Computed values

With BLYP, we obtain for the (010) β-tungsten diphosphide surface (slab thickness = 16.7 Å) a γ_surf of 0.96 J m-2.